Simulation summary

Al, (311) film, ≈11 Å thick, Al → Ag substitution at the outermost Al sites
functional: RPBE
remark: doubtful
mean density of states in a window of roughly ±0.2 eV centred on EF: 0.391 states/eV per atom

cadmium zinc oxide (CdZnO2) (Cm)
functional: HSE
computed lowest direct bandgap: 1.544 eV

SnPtS2Se2 (Pm), sheet, 2 layers thick
functional: rev-vdW-DF2
remark: doubtful
EA: 4.51 eV

InGa2PAs2 (P3m1), Si substituting for Ga (next to 1 As and 3 P), 25% Si
functional: GGA-PBEsol
remark: doubtful
total magnetization of the cell: 0.143 μB
maximum spin magnetic moment on a single atom: 0.038 μB

RbNaF2 (P4/mmm), (110) surface, 13.2 Å film
functional: GGA-PBEsol
computed lowest direct bandgap: 4.633 eV

C14 HfOs2
functional: GGA-PBE
formation energy from the elements: -0.39 eV/atom

cadmium zinc selenide (CdZn4Se5) (I-4m2)
functional: GGA-PBEsol
a: 4.032 angstrom
lattice parameter c: 28.77 angstrom
density ρ: 5.459 g/cm^3
average distance from each atom to its closest neighbor: 2.461 angstrom
separation of the closest pair of atoms: 2.441 angstrom

W-Al compound WAl2 (Cmmm), (100)-oriented surface, 7.3 Å slab
functional: PET-OMat-S (machine-learned potential)
surface energy σ: 1.65 J/m^2